ordered InP₀.₆As₀.₄ (C2) by PET-OMAD-S (machine-learned potential) => lowest optical phonon at the zone centre (negative if imaginary) 64.68 cm⁻¹
ordered Ag₂ZrSe₁.₅S₁.₅ (Cm) by vdW-DF2 => volume 26.9 Å³ per atom
HRhS₂ (Pmn2₁), +1% (010) biaxial strain by vdW-DF-cx => calculated smallest direct gap 0.458 eV
Al₅GaP₆ (P-4m2), at a pressure of 4 GPa by DFT (r2SCAN) => calculated smallest direct gap 1.820 eV
Pt₃SeTe₅ (R3) by r2SCAN+D3(BJ) => lattice constant a 6.915 Å, lattice constant c 15.75 Å, density 9.948 g/cm³, mean distance to the nearest neighbour 2.641 Å
Li₂O₃Ti (Cmmm), lattice fixed to that of Li₂ZrO₃ by DFT (r2SCAN) (remark: without LO-TO splitting) => top optical phonon 605 cm⁻¹
Sc2GeSe (R-3m) by SevenNet-l3i5 (machine-learned potential) => volume 21.1 Å³ per atom
CdSe (R-3m) by hybrid DFT (HSE06) => calculated band gap 1.07 eV [measured: CdSe (α, P63mc): band gap = 1.74 eV (298 K)]
Cd2SnO4 (Pbam), -2.4% biaxial strain in the (100) plane by DFT (PBEsol) (remark: without LO-TO splitting) => top optical phonon 594 cm⁻¹
L12 Pd₃V, +2.4% (111) biaxial strain by hybrid DFT (HSE06) (remark: not the ground state) => net moment 0.46 μB per atom
In2PAs (P3m1), -1.2% biaxial strain in the (0001) plane by DFT (PBEsol) => volume 26.3 Å³ per atom
BeMgTe₆Zn₄ (P3m1) by hybrid DFT (HSE06) => calculated band gap 2.46 eV
CaLa₂Se₃ (P-3m1) by PET-OMat-S (machine-learned potential) => lowest optical phonon at the zone centre (negative if imaginary) 80.99 cm⁻¹
C₂MgMnO₆ (R-3), ε_biax = -1.5% in the (10-10) plane, all other strains zero by PET-OMat-S (machine-learned potential) (remark: without LO-TO splitting) => top optical phonon 1422 cm⁻¹
ordered In₀.₂₅Al₀.₇₅N (Pmm2) by PET-OMAD-S+D3(BJ) (machine-learned potential) => volume 11.4 Å³ per atom
C₂Hf₃N₂Nb (Cmmm) by DFT (r2SCAN) => energy of formation -1.40 eV per atom
Ir₂NbTiY (I-4m2) by DFT (r2SCAN) => resistivity from phonons at 300 K (in the basal plane) 23.67 μΩ cm, resistivity from phonons at 300 K (along c) 34.65 μΩ cm, electron-phonon coupling constant λ 0.328, electrons' mean free path at 300 K 6.042 nm
GaLaZn₃ (I4mm) by PET-OMat-S (machine-learned potential) => elastic constant C44 44.34 GPa, Poisson's ratio (Hill average) 0.274, longitudinal speed of sound in a polycrystal 4.126 km/s, transverse speed of sound in a polycrystal 2.303 km/s, elastic Debye temperature 281.4 K
Fe₄Nb (I4/mmm) by PET-OMat-S (machine-learned potential) => elastic constant C44 72.69 GPa, Poisson's ratio (Hill average) 0.346, longitudinal speed of sound in a polycrystal 5.553 km/s, transverse speed of sound in a polycrystal 2.696 km/s, elastic Debye temperature 385.2 K
Al₂As₇Ga₂In₃ (R3m), lattice fixed to that of In₃Ga₂Al₂P₇ by PBE0 => calculated smallest direct gap 1.967 eV
Al₂N₄ScY (P2/m), +3.6% (001) biaxial strain by DFT (r2SCAN) => longest distance from N to its first shell of neighbours 2.362 Å, strain normal to the (001) plane -1.411 %
BrHIK (P1) by MACE-MPA-0 (machine-learned potential) => volume 41.4 Å³ per atom
D019 Ir₃W by DFT (r2SCAN) (remark: doubtful) => density of states within about 0.2 eV of the Fermi level 0.498 states/eV per atom
BrGaH (Immm) by DFT (PBEsol) => density 3.327 g/cm³, mean distance to the nearest neighbour 2.111 Å, lattice constant a 4.306 Å, lattice constant b 4.315 Å, mean distance from the Ga site to its 9 nearest neighbours 3.154 Å
C15 LaNi2 (Fd-3m) by DFT (r2SCAN) => energy of formation -0.25 eV per atom [measured: LaNi2 (phase not stated): formation enthalpy = -59.9 kJ/mol]
GaGe₂NiSr (I4mm), lattice fixed to that of SrNiSnGe₂ by DFT (PBEsol) => density of states within about 0.2 eV of the Fermi level 0.350 states/eV per atom, Drude plasma energy (mean over directions) 4.061 eV, Drude plasma energy (in the basal plane) 3.818 eV, Drude plasma energy (along c) 4.509 eV, resistivity times mean free path, ρλ (mean over directions) 20.28 10⁻¹⁶ Ω m², resistivity times mean free path, ρλ (in the basal plane) 22.72 10⁻¹⁶ Ω m²
RbCo2P2 (I4/mmm), on the lattice of CsCo2P2 by DFT (r2SCAN) => density of states within about 0.2 eV of the Fermi level 0.482 states/eV per atom
Sr2AlNbO6 (I4/m), +1.2% uniaxial strain along [110] by DFT (PBEsol) (remark: without LO-TO splitting) => top optical phonon 832 cm⁻¹
LiNSn (P6₃mc) by WC => calculated smallest direct gap 1.800 eV
Ca₃MgO₄ (Cmmm), +1.6% [001] uniaxial strain by MACE-MPA-0+D3(BJ) (machine-learned potential) => volume 12.8 Å³ per atom
FrI₂K₂ORb (I4mm) by DFT (r2SCAN) => lowest optical phonon at the zone centre (negative if imaginary) 30.83 cm⁻¹, mean electronic relative permittivity 2.895, long-wavelength refractive index (mean over directions) 1.701
H₂HfSe (R3m) by vdW-DF3-opt1 (remark: doubtful) => hole mass (harmonic mean over directions) 0.566 m_e